Calculated properties

* w-GaN:Sc with Sc at 25% of cation sites, (0001) film, equibiaxial strain +3%, one SQS realization (Ga36Sc12N48), single polarization domain: DFT-r2SCAN (remark: not checked against measurements) C11 265 GPa, C12 108 GPa, C13 105 GPa, C33 211 GPa, C44 93 GPa